Simulation summary

* NaBiCu2F8 in #97, evaluated at temperature T = 300 K: r2SCAN frequency below which heat is carried in 100 nm grains (50%) 47 cm-1, frequency below which heat is carried in 100 nm grains (90%) 226 cm-1